At the BEEF-vdW level, TaNb3Au (space group Cmmm, #65) shows a cell volume per atom of 18.2 Å3/atom.